With r2SCAN, we obtain for CsPd₂As₂ (cesium palladium arsenide) [I4/mmm] a G-modulus of 16 GPa and a Young's modulus of elasticity of 42 GPa.
With r2SCAN, we obtain for the Zr-Os-Zn compound ZrOs₂Zn [Fm-3m] a G-modulus of 68 GPa and a Young's modulus of elasticity of 185 GPa.
With r2SCAN, we obtain for the Lu-Ir-Ga compound LuIrGa [Pnma] (without spin polarization) a G-modulus of 39 GPa and a Young's modulus of elasticity of 106 GPa.
Calculations on VRb₂OCl₄ [P4mm] with r2SCAN+U yield a G-modulus of 9 GPa and a Young's modulus of elasticity of 23 GPa.
With PBE, we obtain for V5Re2B8 [Immm] a G-modulus of 223 GPa and a Young's modulus of elasticity of 537 GPa.
With r2SCAN, we obtain for gamma'-MoC [P63/mmc] a G-modulus of 139 GPa and a Young's modulus of elasticity of 367 GPa.
Calculations on HfNbGaC (hafnium niobium gallium carbide) [P3m1] with r2SCAN yield a G-modulus of 83.2 GPa and a Young's modulus of elasticity of 214 GPa.
With r2SCAN, we obtain for the Mg-Pd-Au compound MgPdAu [Pnma] a G-modulus of 42.1 GPa and a Young's modulus of elasticity of 113 GPa.